First-principles data

ωB97X-D3(BJ) gives the gas-phase ligand exchange Si(CH3)3(N(CH3)2) + SiH3N(CH3)2 → Si(CH3)2(N(CH3)2)2 + SiH3CH3 an activation entropy at 298 K and 1 bar (from separated reactants, singlet path) of -243.2 J/(mol K) and a zero-point contribution to the activation enthalpy (from separated reactants, singlet path) of 16.2 kJ/mol.
r2SCAN-D4//ωB97X-D3(BJ) predicts that the gas-phase dissociative electron attachment e⁻ + O2CH → HCO + O⁻ (parent molecule: the neutral radical of the formato ligand) (remark: not checked against measurements) has a thermochemical threshold energy at 0 K of 3.10 eV.
rev-vdW-DF2 gives H2O* + O* → 2 OH* on the Ru(0001) surface (remark: not checked against measurements) a reaction energy (each species adsorbed separately) of 0.20 eV.
r2SCAN gives an O atom (bonded to 3 In and 1 Zn; 2.78 Å from the defect) at an O vacancy holding one H (charge -1; as H on metal; the missing O was bonded to 3 In and 1 Ga; nearest metals Ga at 1.5 Å, Zn at 1.9 Å, Ga at 2.2 Å, Zn at 3.2 Å and Ga at 3.3 Å) in non-crystalline InGaZnO4 (remark: such values missed their lab check; a learned potential made the glass; metals trap two of the electrons, and in HSE06 such forms are almost never as stable as charge +1) a quadrupole coupling C_Q of ¹⁷O of 1.47 MHz and a field-gradient asymmetry η of 0.57.